DFT results

Formula, Space group, Case, Functional, Remark, Magnetic moment per atom [μB/atom]
Co2Mn2YLaSb4, C222, -, DFT-PBEsol, -, 0.71
FeN2, Pnnm, -, DFT-PBEsol, -, 0.02
FeMnSe2, P-4m2, -, rVV10, "doubtful: the run may have ended in a false, metastable or unconverged electronic or spin state", 0.85
ReFe4, I4/mmm, -, TM, -, 1.82
MnBaAs, P4/nmm, -, BEEF-vdW, -, 0.64
Ce3NaRb2S6, C2/m, -, DFT-PBEsol, -, 0.25
IrRuMnNb, F-43m, -, DFT (LDA), -, 1.18
CrS, P6_3/mmc, -, DFT (LDA), not the ground state; doubtful: it relaxed to a cell whose proportions differ from the given one's by over 8%, 0.00
CuAcSeO6, P312, same cell size and shape as AcCuTeO6, r2SCAN+rVV10, -, 0.22
CuC4N2H4Cl2, C2/m, pressure: 6 GPa, PBEsol+D3(BJ), -, 0.08
B2 MnNi, -, +0.8% strain applied along the [110] axis, DFT-HSE06, -, 2.50
NiCo2Ba6Ge3, Cm, -, HSEsol, -, 0.26